How well do first-principles methods describe ReP4 (Pbca)?

Density: expt.: 6.6 g/cm³ (orthorhombic, 298 K, X-ray density) | calculated: r2SCAN 6.54 g/cm³